First-principles data

monoclinic HfO2 [P21/c], Ba on Hf's site next to W on Hf's site, charge -2, spin 1, about C1 symmetry, nucleus: Ba with 8 O at 2.35 to 3.34 Å, part of the defect, 3.38 Å from the atom with the most spin; r2SCAN on HSE06 geometries; quadrupole coupling eQVzz/h of ¹³⁷Ba: 122 MHz; net spin on the atom (in its Voronoi cell): 0.001 electrons